Calculated properties

trigonal YCrTeO<sub>6</sub> in P-31c, evaluated at temperature T = 300 K by r2SCAN+U -> phonon frequency at 50% of cumulative κ<sub>lat</sub> (grain size 100 nm) 98 1/cm, phonon frequency at 90% of cumulative κ<sub>lat</sub> (grain size 100 nm) 260 1/cm
CaScO(BO3) in Pnma, at 300 K by r2SCAN meta-GGA -> phonon frequency at 50% of cumulative κ<sub>lat</sub> (grain size 100 nm) 117 1/cm, phonon frequency at 90% of cumulative κ<sub>lat</sub> (grain size 100 nm) 314 1/cm